ZnO(000-1)–ScNiGa2 interface; DFT-r2SCAN; energy per unit interface area -2.97 J/m²